| crystal | method | remark | result |
|---|---|---|---|
| HZO glass (Zr:Hf = 65:35) | DFT (r2SCAN) | a learned potential made the glass | DC dielectric constant 23.032 |
| Al-Hf-Ti-O glass (cation ratio Al:Hf:Ti = 61:33:6) | DFT (r2SCAN) | a learned potential made the glass | DC dielectric constant 12.757 |
| amorphous Ge42As20S38 | DFT (r2SCAN) | a learned potential made the glass | DC dielectric constant 15.856 |
| (Hf0.55Zr0.29Si0.16)O2 glass | DFT (r2SCAN) | a learned potential made the glass | DC dielectric constant 17.686 |
| Ta-Zn-Si-O glass (cation ratio Ta:Zn:Si = 67:27:6) | DFT (r2SCAN) | a learned potential made the glass | DC dielectric constant 16.184 |
| Si27.5B12.9O29.8N29.8 glass | DFT (r2SCAN) | a learned potential made the glass | DC dielectric constant 5.346 |
| amorphous Si54Al29B17 oxide | DFT (r2SCAN) | a learned potential made the glass | DC dielectric constant 4.750 |
| amorphous Hf60Mg23Ti12Si5 oxide | DFT (r2SCAN) | a learned potential made the glass | DC dielectric constant 18.968 |
| amorphous Hf66Al19Ti15 oxide | DFT (r2SCAN) | a learned potential made the glass | DC dielectric constant 18.778 |
| amorphous Zr78Ti22 oxide | DFT (r2SCAN) | a learned potential made the glass | DC dielectric constant 25.941 |
| amorphous Hf61Si39 oxide | DFT (r2SCAN) | a learned potential made the glass | DC dielectric constant 12.276 |
| amorphous Zn79Ga15W6 oxide | DFT (r2SCAN) | a learned potential made the glass | DC dielectric constant 13.416 |
| Hf-Si-La-O glass (cation ratio Hf:Si:La = 54:29:17) | DFT (r2SCAN) | a learned potential made the glass | DC dielectric constant 15.238 |
| (Al0.8Y0.2)2O3 glass | DFT (r2SCAN) | a learned potential made the glass | DC dielectric constant 9.717 |
| Si22.5Ca21.6O34.1N21.8 glass | DFT (r2SCAN) | a learned potential made the glass | DC dielectric constant 11.506 |
| Te-Ge glass (23 at.% Ge, balance Te) | r2SCAN+rVV10 | a learned potential made the glass | relative permittivity εr (static) 27.7 |
| Si-Ca-B-O glass (cation ratio Si:Ca:B = 65:25:10) | DFT (r2SCAN) | a learned potential made the glass | DC dielectric constant 5.860 |
| Ta-Mg-Hf-O glass (cation ratio Ta:Mg:Hf = 54:37:9) | DFT (r2SCAN) | a learned potential made the glass | DC dielectric constant 18.737 |
| Hf-Si-Y-O glass (cation ratio Hf:Si:Y = 69:23:8) | DFT (r2SCAN) | a learned potential made the glass | DC dielectric constant 14.999 |
| Si-Ca-O glass (cation ratio Si:Ca = 57:43) | DFT (r2SCAN) | a learned potential made the glass | DC dielectric constant 7.328 |
| amorphous Al59Si33Sr8 oxide | DFT (r2SCAN) | a learned potential made the glass | DC dielectric constant 7.614 |
| Zr-Hf-Mg-O glass (cation ratio Zr:Hf:Mg = 50:36:14) | DFT (r2SCAN) | a learned potential made the glass | DC dielectric constant 20.496 |
| Al-Hf-Ti-O glass (cation ratio Al:Hf:Ti = 58:37:5) | DFT (r2SCAN) | a learned potential made the glass | DC dielectric constant 12.410 |
| amorphous Si44Ge19Te37 | DFT (r2SCAN) | a learned potential made the glass | DC dielectric constant 15.675 |
| glassy Si–Al–O–N (35.2 at.% Si, 3.5 at.% Al, 32.5 at.% O and 28.8 at.% N) | DFT (r2SCAN) | a learned potential made the glass | DC dielectric constant 6.456 |
| Zn-Ga-Ge-Si-O glass (cation ratio Zn:Ga:Ge:Si = 61:23:8:8) | DFT (r2SCAN) | a learned potential made the glass | DC dielectric constant 11.437 |
| Si-B-Zr-O glass (cation ratio Si:B:Zr = 77:12:11) | DFT (r2SCAN) | a learned potential made the glass | DC dielectric constant 4.733 |
| ITZO glass (Sn:In:Zn = 59:36:5) | DFT (r2SCAN) | a learned potential made the glass | DC dielectric constant 15.763 |
| Si-Mg-B-O glass (cation ratio Si:Mg:B = 63:28:9) | DFT (r2SCAN) | a learned potential made the glass | DC dielectric constant 5.565 |
| Zr-Hf-Nb-O glass (cation ratio Zr:Hf:Nb = 50:28:22) | DFT (r2SCAN) | a learned potential made the glass | DC dielectric constant 23.425 |
| amorphous Ge36As33Se31 | DFT (r2SCAN) | a learned potential made the glass | DC dielectric constant 18.026 |
| Te-Si-As glass (22 at.% Si and 8 at.% As, balance Te) | DFT (r2SCAN) | a learned potential made the glass | DC dielectric constant 18.706 |